Simulation summary

Within optB88-vdW, a Ga-for-Al substitution (Ga_Al) (site 1 of 2) in Al4TaTi3 (C2/m, monoclinic) (1 in 16) is found to have a N(E) within ~0.4 eV of EF of 0.739 states/eV per atom.
Within DFT-PBEsol, a neutral Pt interstitial (Pt_i) in Au13Pt2 (P-1, triclinic) (30-atom cell, Pt-rich) is found to have a formation energy E_f of 4.31 eV.
Within DFT-r2SCAN, the (100) face of Al4PAs2Sb (I-42m, tetragonal) (14.4 Å film) is found to have a surface energy of 1.19 J/m².
The (11-20) face of Ga2Cu3NiHf2 (P3m1, trigonal) (8.2 Å film) was studied in DFT-PBEsol, where its vacuum work function equals 4.63 eV.
Within HISS, a Hg-for-Al substitution (Hg_Al) (next to 6 Al and 6 Ti) in r-Al2Ti (1 in 16) is found to have a N(E) within ~0.4 eV of EF of 0.299 states/eV per atom.
Nb4TiC4 (I4/m, tetragonal) was studied in PET-OMat-S (machine-learned potential), where its average volume per atom equals 12.4 Å³/atom.
The (100) face of IrCs2ClBr5 (I4mm, tetragonal) (11.0 Å film) was studied in DFT-HSE06, where its IP equals 6.86 eV.
In2AsSb (P4/nmm) was studied in DFT-HSE06 (remark: doubtful), where its N(E) within ~0.2 eV of EF equals 0.288 states/eV per atom.